DFT results

formula	symmetry	theory	result
AgC3O5N5	No. 14	r2SCAN	d_NN(O–N) 1.24 Å; N–N nearest-neighbor distance 1.26 Å; d_NN(C–N) 1.31 Å; d_NN(Ag–N) 2.31 Å
Cu2PdSi	No. 63	r2SCAN	d_NN(Cu–Si) 2.42 Å; d_NN(Pd–Si) 2.46 Å
La2SeCl2	No. 166	r2SCAN+rVV10	d_NN(La–Cl) 2.95 Å; d_NN(La–Se) 2.97 Å
CaGaAl	No. 62	r2SCAN	d_NN(Ga–Al) 2.64 Å; d_NN(Ca–Al) 3.11 Å
Fe3Ni12Rh	No. 123	r2SCAN	d_NN(Fe–Ni) 2.48 Å; Ni–Ni nearest-neighbor distance 2.48 Å; d_NN(Ni–Rh) 2.50 Å
CsSrHgF6	No. 74	r2SCAN	d_NN(Hg–F) 2.08 Å; d_NN(Sr–F) 2.39 Å; d_NN(Cs–F) 2.95 Å
BaLaAgTeSe2	No. 63	r2SCAN+rVV10	d_NN(Ag–Se) 2.65 Å; d_NN(Ag–Te) 2.79 Å; d_NN(La–Se) 3.04 Å; d_NN(Ba–Se) 3.37 Å
TaCoRuSn	No. 216	r2SCAN	d_NN(Co–Sn) 2.72 Å; d_NN(Ta–Co) 2.72 Å; d_NN(Ta–Ru) 2.72 Å
Na3U2TiN6	C2/m	r2SCAN	d_NN(Ti–N) 2.15 Å; d_NN(U–N) 2.21 Å; d_NN(Na–N) 2.55 Å
Cs2AgPmCl6	No. 225	r2SCAN+rVV10	d_NN(Ag–Cl) 2.69 Å; d_NN(Pm–Cl) 2.69 Å; d_NN(Cs–Cl) 3.81 Å
Cs2Pb2NpS6	No. 12	r2SCAN+rVV10	d_NN(Np–S) 2.55 Å; d_NN(Pb–S) 2.91 Å; d_NN(Cs–S) 3.46 Å
Cu2MoSe4	P-42m	r2SCAN+rVV10	d_NN(Mo–Se) 2.36 Å; d_NN(Cu–Se) 2.40 Å